crystal; space group; case; functional; result
O₈Ta₃W; Cmmm; -; PBE; longest distance from Ta to its first shell of neighbours 2.092 Å
PtS₄Ta; P2/m; at 3 GPa; PBE+D3(BJ); "longest distance from Ta to its first shell of neighbours 2.468 Å; change in volume -6.011 %"
O₅TaV; Cm; [100] axis strained uniaxially by +4.5%; PBEsol; "longest distance from Ta to its first shell of neighbours 2.194 Å; mean transverse strain -1.504 %"
SnTa₂Zn; Pmmm; under biaxial strain of -0.8% in the (001) plane; PBE; "longest distance from Ta to its first shell of neighbours 3.010 Å; strain normal to the (001) plane 0.480 %"